Calculated properties

Calculations on Al on Ga's site next to a vacancy of Zn in InGaZnO4 (P2/m) (with its cations ordered, net spin 1 μB at charge +1 and 0 μB at charge 0) with HISS (remark: one charge is never the lowest (negative U); such values missed their lab check) yield a relaxation energy (charge +1, from the geometry of charge 0) of 1.57 eV, a Huang Rhys factor (charge +1, from the geometry of charge 0) of 44, an effective phonon energy (charge +1, along the +1/0 configuration coordinate) of 32 meV, a relaxation energy (charge 0, from the geometry of charge +1) of 1.73 eV, a Huang Rhys factor (charge 0, from the geometry of charge +1) of 45 and an effective phonon energy (charge 0, along the +1/0 configuration coordinate) of 36 meV.
Calculations on a tin–vacancy defect pair (Sn_Ga–V_As) in zinc-blende GaAs (M_tot = 0 μ_B at q = 0, M_tot = 1 μ_B at q = -1) with DFT-HSE06 (remark: the same atoms are lower as another defect; such values missed their lab check) yield a relaxation energy (charge 0, from the geometry of charge -1) of 0.30 eV, a Huang Rhys factor (charge 0, from the geometry of charge -1) of 27, an effective phonon energy (charge 0, along the 0/-1 configuration coordinate) of 11 meV, a relaxation energy (charge -1, from the geometry of charge 0) of 0.47 eV, a Huang Rhys factor (charge -1, from the geometry of charge 0) of 38 and an effective phonon energy (charge -1, along the 0/-1 configuration coordinate) of 12 meV.
Calculations on Pt on Mg's site in MgO (Fm-3m) (net spin 1 μB at charge -1 and 0 μB at charge -2) with DFT-HSE06 (remark: such values missed their lab check) yield a relaxation energy (charge -1, from the geometry of charge -2) of 2.38 eV and a relaxation energy (charge -2, from the geometry of charge -1) of 1.98 eV.
Calculations on indium-site gold in cubic In2O3 (In site with 6 O ligands, mean bond length 2.18 Å, net spin moment 1 μB when the charge is +1 and 0 μB when it is 0, metastable geometry at charge 0) with DD-r2SCAN (remark: one charge is never the lowest (negative U); such values missed their lab check) yield a relaxation energy (charge +1, from the geometry of charge 0) of 1.14 eV, a Huang Rhys factor (charge +1, from the geometry of charge 0) of 29, an effective phonon energy (charge +1, along the +1/0 configuration coordinate) of 35 meV, a relaxation energy (charge 0, from the geometry of charge +1) of 1.28 eV, a Huang Rhys factor (charge 0, from the geometry of charge +1) of 40 and an effective phonon energy (charge 0, along the +1/0 configuration coordinate) of 28 meV.